DFT results

According to transition-state theory on optB88-vdW//r2SCAN+rVV10 (no better than guessing on published processes), the initial uptake of RuO4 with no inhibitor on bare Ru(0001) versus amorphous Si3N4 with 4.3 F and 4.3 NH per nm² (precursor at 10 Pa) (remark: r2SCAN+rVV10 missed its lab check on sticking probabilities; first steps on ideal surfaces, not a film's selectivity; one patch of a glass that a learned potential made; the slab has a lower form; this approach missed its lab check on selectivity; uptake on Ru(0001) may be too high; uptake on fluorinated Si3N4 may be too high) has a log10 of the uptake rate on Ru(0001) over that on fluorinated Si3N4 (150 °C) of 10.4, a log10 of the uptake rate on Ru(0001) over that on fluorinated Si3N4 (250 °C) of 9.3 and a log10 of the uptake rate on Ru(0001) over that on fluorinated Si3N4 (350 °C) of 9.0.